{"formula": "Sr2Pt3PdAl4", "sg": "P-4m2", "case": "neutral aluminum monovacancy (V_{Al}) (site 1 of 3), supercell size: 30 atoms, reference: pure elements", "xc": "MACE-MPA-0 (machine-learned potential)", "ΔEf [eV]": 1.92}
{"formula": "Fe4CoAl", "case": "(110) film, about 8 Å thick, with In for the outermost Al", "xc": "DFT-PBEsol", "average nearest-neighbor distance [Å]": 2.388, "geometric thickness (center to center of the outermost atoms) [Å]": 7.383, "first-neighbor distance from a substitutional site to the film's host atoms [Å]": 2.640}